[PBEsol] CdPbS4Sn2 [Imma, #74]: enthalpy of formation = -0.47 eV atom⁻¹
[WC] Li4CuNCl2 [Immm] (remark: doubtful: it includes the strain energy of another functional's geometry): enthalpy of formation = -1.09 eV atom⁻¹
[r2SCAN] CrFe2Rh3 [Cmmm] (remark: doubtful: it includes the strain energy of another functional's geometry): enthalpy of formation = 0.02 eV atom⁻¹
[RPA@r2SCAN] Na5O5Sb [C2/m, #12]: enthalpy of formation = -1.75 eV atom⁻¹